First-principles data

low-cristobalite SiO2(101) with 4.9 single silanol groups per square nanometre, reaction O-Fe(C5H5)* + H2O + H2O → O-Fe(OH)* + CpH + H2O (co-reactant's ligand exchange; following O-H* + FeCp2 → O-Fe(C5H5)* + CpH; the grafted Fe is bonded to one O and one OH of the surface), A = 1.63 nm² per surface cell by transition-state theory on rev-vdW-DF2//r2SCAN+rVV10 (remark: r2SCAN+rVV10 missed its lab check on barriers; the products lie above the transition state) -> log10 k_ads→TS (k in s⁻¹) at 100 °C 0.6, log10 k_ads→TS (k in s⁻¹) at 200 °C 3.0, log10 k_ads→TS (k in s⁻¹) at 300 °C 4.6, log10 k_ads→TS (k in s⁻¹) at 400 °C 5.7
O at a subsurface interstitial site of the CsCl-structured RuSi(110) surface terminated by both Ru and Si, weakest-bound of 7 O_ads per cell (9.6 nm⁻²) taken to its lowest-energy O_sub site ≤ 2.15 Å deep, the rest remaining O_ads by RPBE on rescaled rev-vdW-DF2 geometries (remark: the same calculation in rev-vdW-DF2 missed its lab check on pure metals; the layer reconstructs the surface, and other reconstructions may be lower; a whole plane shifted sideways, so it may depend on the slab's size; metastable, as a structure with another adatom moved lies lower; reference state: metastable, as a structure with another adatom moved lies lower) -> energy relative to adsorbed O 0.91 eV